DD-PBE0 on HSE06 geometries gives a pair made of an O vacancy defect and Zr at the Hf position in baddeleyite-type HfO₂ (charge -1, spin 1/2, on the O site with 4 Hf at a mean 2.20 Å, about C1 symmetry, nucleus: Hf with 6 O at 2.08 to 2.21 Å, 3.27 Å from the atom with the most spin) (remark: hardly checked against measurements for such a metal; the orbital term is left out, and may be large; the isotropic part lacks core polarization) an isotropic ¹⁷⁷Hf hyperfine coupling a of -18.1 MHz and an axial ¹⁷⁷Hf hyperfine coupling b (A∥ = a + 2b) of 5.56 MHz.